Calculated properties

formula & symmetry & system & theory & remark & result \\
\hline
InGaZnO$_{4}$ & P2/m, no. 10 & Sn$_{Ga}$-F$_{i}$, Ga and Zn ordered in rows, charge +1, spin 1/2, about Cs symmetry, nucleus: In with 6 O at 2.16 to 2.26 Å, 5.15 Å from the atom with the most spin & r²SCAN on HSE06 geometries & - & quadrupolar coupling constant C$_{Q}$ of ¹¹⁵In 199 MHz; net unpaired spin inside the atomic Voronoi polyhedron -0.001 electrons \\
methyl-functionalized amorphous SiO$_{2}$ (model of SiOCH) with 2.8 Si-CH$_{3}$/nm² and 1.4 OH/nm² & - & tricarbonyl(trimethylenemethane)ruthenium adsorbed on a full inhibitor layer of butyl(dimethylamino)dimethylsilane (bound by SiMe2(nBu)(NMe2) + H* → SiC6H15* + C2H7N; 0.7 per nm²), in-plane cell area 1.45 nm² & rev-vdW-DF2//r²SCAN+rVV10 & not checked against measurements; one patch of a glass that a learned potential made; the slab may have a lower form & energy of molecular adsorption, with negative values meaning bound -0.53 eV \\
Ni(cyclo[CCHCHCHCH])(NO) adsorbed on Al/Ni-terminated NiAl(110) & - & - & rev-vdW-DF2 & this method missed its lab check & ΔE$_{f}$ (vs. Ni(s), CH$_{4}$(g), NH$_{3}$(g), H$_{2}$O(g), H$_{2}$(g)) 8.06 eV \\
gas-phase Si$_{2}$H$_{6}$ activation by Co(CO)$_{2}$(NO) through oxidative addition to yield Co(SiH$_{3}$)$_{2}$(CO)$_{2}$(NO) & - & - & PBE0-D3(BJ)//ωB97X-D3(BJ) & the same calculation in ωB97M-V missed its lab check on activation energies; spin-contaminated & singlet TS enthalpy at 298 K with respect to the isolated reactants (step 1 of 2) -13.2 kJ mol⁻¹ \\
Ru(0001) slab, initially bare, with O surface coverage of 11.9 atoms per square nanometre & - & removal of one surface atom as RuO3(g), 0.76 nm² slab cell & RPBE//r²SCAN+rVV10 & not checked against measurements; an upper bound & removal energy at the easiest site found, with any ligands taken from the surface 4.68 eV \\
amorphous In-Ga-Zn oxide (In:Ga:Zn = 3:1:2) & - & In atom (neighbours O at 2.16, 2.18, 2.20, 2.20, 2.22 and 2.30 Å; nearest metal In at 3.18 Å; 5.02 Å from the defect) at an O vacancy holding one H (charge 0; as H on metal; the missing O was bonded to 3 In and 1 Ga; nearest metals Zn at 1.7 Å, Ga at 1.8 Å, In at 2.5 Å, Zn at 2.9 Å and Zn at 3.5 Å) & HSE06 on r²SCAN geometries & a learned potential made the glass; this form is never the stable one in HSE06 & integrated s spin density within the atom's PAW sphere 0.006 electrons; n$_{p}$↑ − n$_{p}$↓ within the atomic PAW sphere 0.004 electrons; spin-up minus spin-down d occupation in the atom's PAW sphere 0.001 electrons \\
adsorbed HfI$_{4}$ on bare W(110) & - & adsorbed without dissociation, 0.88/nm² & r²SCAN+rVV10 & this method missed its lab check; partly dissociated, with a bond stretched by over 18% & adsorption energy, defined as E(adsorbate/surface) − E(surface) − E(free adsorbate) -5.54 eV \\
Mg + Ga system (two neutral atoms in free space) & - & state: lowest found, energy reference: free atoms & scalar-relativistic CCSD(T) & not checked against measurements & E$_{int}$ at R = 1.8 Å 3.987 eV; E$_{int}$ at R = 2 Å 1.799 eV; E$_{int}$ at R = 2.2 Å 0.624 eV; E$_{int}$ at R = 2.4 Å 0.041 eV; E$_{int}$ at R = 2.6 Å -0.209 eV \\
the gas-phase reaction GeCl2(NMe3) → GeCl2 + NMe3 & - & - & a collision-limit estimate on ωB97M(2)//PBE0-D3(BJ) & not checked against measurements & upper-limit estimate of log10(k$_{∞}$ / s⁻¹) at T = 200 °C 5.8; upper-limit estimate of log10(k$_{∞}$ / s⁻¹) at T = 300 °C 7.9; upper-limit estimate of log10(k$_{∞}$ / s⁻¹) at T = 400 °C 9.4 \\
CH$_{3}$CHOH adsorbed on Mo(110) already carrying 5.3 Br adatoms per square nanometre & - & slab cell with a surface area of 1.12 nm² & RPBE//rev-vdW-DF2 & the same calculation in rev-vdW-DF2 missed its lab check on clean surfaces; the layer rearranges into a higher form than its reference, and a lower one may exist & formation energy referenced to gas-phase CH$_{4}$, H$_{2}$O and H$_{2}$ 2.97 eV; E$_{ads}$ − E$_{ads}$(clean surface), positive if weaker 0.83 eV \\
a-In-Ga-O (cation ratio In:Ga = 2:1) & - & Ga atom (neighbours O at 1.81, 1.85, 1.85 and 1.99 Å; nearest metal In at 3.05 Å; 2.32 Å from the defect) at an O vacancy (charge +2; the missing O was bonded to 1 In and 2 Ga; nearest metals Ga at 2.3 Å, Ga at 2.4 Å, In at 2.4 Å, Ga at 3.1 Å and Ga at 3.1 Å) & r²SCAN & not checked against measurements; a learned potential made the glass; the structure isn't a minimum in HSE06; includes a lasting rearrangement of the glass; without the cell's charged background, about 0.2 eV higher per unit of positive charge; with the core hole its sign may differ & initial-state Ga 1s core-level binding energy shift relative to the Ga average in the defect-free film 0.68 eV; initial-state contribution to the Ga 1s binding energy shift, referenced to the same atom with no defect present 0.75 eV \\
atomic N adsorbed on hydroxylated wurtzite ZnO(0001), with 5.6 bridging OH per nm² & - & at an adsorbate coverage of 0.92 per square nanometre & r²SCAN+rVV10 & not checked against measurements; the slab has an unscreened polarization field; a bond of the surface opens & adsorption energy, defined as E(adsorbate/surface) − E(surface) − E(free adsorbate) -1.82 eV; binding energy relative to ½ N$_{2}$ (negative = more stable than ½ N$_{2}$) 2.97 eV \\
paired Sc_Al and O_N substituents at the 180° DW on (21$\bar{3}$0) in wz-AlN & - & array of kinks spaced 2.5 cells apart on an IDB*, wall moves as the kinks move, defect of charge +1 with its members at (0.333, 0.667, 0) and (-0.333, 0.333, 0) of the non-polar parent cell, wall area 82 Å²/defect & r²SCAN on r²SCAN+rVV10 geometries & not checked against measurements & pristine-wall migration barrier for the same area of wall 1.027 eV \\
CF$_{2}$ + CH$_{3}$ dissociation channel of the isolated CH$_{3}$CF$_{2}$ molecule & - & parent molecule: 1,1-difluoroethyl radical & r²SCAN-D4//ωB97X-D3(BJ) & not checked against measurements & BDE(0 K) 2.71 eV \\
polar orthorhombic (Pca2_1) ZrO$_{2}$, Al on 6.25% of cation sites, Sc on 6.25% of cation sites, compensating O vacancies on 3.12% of O sites & - & stress-free, Zr$_{28}$Al$_{2}$Sc$_{2}$O$_{62}$ SQS supercell, one configuration & r²SCAN+rVV10 & a more distorted form of the stress-free polar phase is lower & effective coordination of O atoms 3.2; mean bond distance of O to its bonded neighbours 2.114 Å \\
GaN & - & F$_{i}$-H$_{i}$, charge +1, spin 1/2, about C1 symmetry, nucleus: H with 1 N at 1.02 Å, part of the defect, 1.02 Å from the atom with the most spin & DD-PBE0 on HSE06 geometries & a lower, rearranged state exists & ¹H isotropic hyperfine coupling constant -48.6 MHz; T(¹H) (A∥ = A$_{iso}$ + 2T) 27.2 MHz; net unpaired spin inside the atomic Voronoi polyhedron 0.047 electrons \\